First-principles data

When Ba3SrGe2O8 (space group Amm2) (+1.5% shear strain between [100] and [010]) is calculated with BEEF-vdW, the calculated smallest direct gap is 2.330 eV. We ran M06-2X on Cs2SeS2 (space group Cmc21) (-1% uniaxial strain along [001]) and found that its calculated smallest direct gap is 4.450 eV. We ran DFT-r2SCAN on brownmillerite In₂O₅Sr₂ (space group Ima2) (under biaxial strain of -0.8% in the (100) plane) and found that its calculated smallest direct gap is 1.418 eV. We ran MN12-SX on CTe₂ (space group P4₂/mnm) and found that its calculated smallest direct gap is 2.083 eV. We ran PBE0 on rutile O₂Sn (space group P4₂/mnm) (keeping the ZrO₂ lattice) and found that its calculated smallest direct gap is 3.006 eV. Measurements on O2Sn (P42/mnm) find a band gap of 3.6 eV (n-type). When GaSSeTl (space group P6₃mc) is calculated with SCAN0, the calculated smallest direct gap is 1.762 eV. We ran DFT-HSE06 on Ge₂MgO₇Ti (space group C2) and found that its calculated smallest direct gap is 5.369 eV. We ran WC on Na2ScSbTe4 (space group P2/m) and found that its calculated smallest direct gap is 1.111 eV.